GGA-PBEsol gives vacancy-ordered double perovskite cesium hexabromoplatinate (Fm-3m) a cell volume per atom of 33.3 Å^3/atom.

GGA-PBEsol gives ordered Al0.75Ga0.25P0.75As0.25 (Pmm2) a lowest optical phonon frequency at Γ (imaginary shown as negative) of 86.77 1/cm, a mean electronic dielectric constant ε∞ of 9.197 and a directionally averaged long-wavelength refractive index of 3.033.

rVV10 gives At4Cl3FSr4 (I-42m) a calculated minimum direct band gap of 2.951 eV.

r²SCAN predicts that CaGa4Pt3 (P4/mmm) has an intrinsic resistivity at 300 K of 17.6 μΩ-cm.